Calculated properties

gaseous BBr3(OMe2), name: tribromo(dimethyl ether)boron | ωB97M-V//ωB97X-D3(BJ) | Br(4p) character of the attached electron's orbital after anion fragmentation 99 % | r_rms of the excess-electron orbital (fragmented anion) 2.3 Å
gaseous CHClBr2, name: dibromochloromethane | ωB97M-V//ωB97X-D3(BJ) | Br(4p) character of the attached electron's orbital after anion fragmentation 92 % | C(2p) character of the attached electron's orbital after anion fragmentation 5 % | r_rms of the excess-electron orbital (fragmented anion) 1.8 Å